Computed values

## AgMnO2 in C2/m
r²SCAN+U results
thermal-conductivity-weighted median phonon mean free path Λ50 at 300 K (Boltzmann transport, r2SCAN with Hubbard U): 53.2 nm
four-phonon contribution to the total scattering rate of heat-carrying phonons at 300 K (BTE, r2SCAN+U): 14.9 %

## Zr2Se in P63/mmc
DFT-r2SCAN results
bulk modulus K: 112 GPa

## La₄P₂Br₃ in P3̄m1, no. 164
DFT-r2SCAN results
lowest principal value of ρe-ph at 300 K from the r2SCAN functional: 47.32 μΩ·cm
maximum-to-minimum directional resistivity ratio from the r²SCAN functional: 456.80
phonon contribution to the resistivity at 77 K (Ziman formula, r2SCAN meta-GGA): 13.30 μΩ·cm
phonon-limited temperature coefficient of resistivity α (r2SCAN, 300 K): 0.353 % per K
electron transport lifetime τtr at 300 K (Drude model, r2SCAN): 11.3 fs
r2SCAN plasma frequency: 2.48 eV

## ZrAg₂F₇ in C2/c, no. 15
PBE0 results
calculated min. direct gap: 1.43 eV
calculated band gap in the presence of spin-orbit coupling: 1.42 eV
ρ_calc: 4.96 g/cm^3
decomposition energy (negative if stable): 50 meV per atom